Formula, Symmetry, Functional, Remark, Result
tetragonal Ti₂Mn₂Ir₂AlGe, P-4m2, PET-OMat-S (machine-learned potential), -, shear modulus (Hill average) 108.3 GPa; Young's modulus (Hill average) 277.4 GPa; elastic constant C11 356.4 GPa; elastic constant C12 137.5 GPa; elastic constant C13 139.7 GPa; elastic constant C33 356.0 GPa
Nb2Mo5, C2/m, r²SCAN+SOC, doubtful: it includes the strain energy of another functional's geometry, formation energy -0.10 eV per atom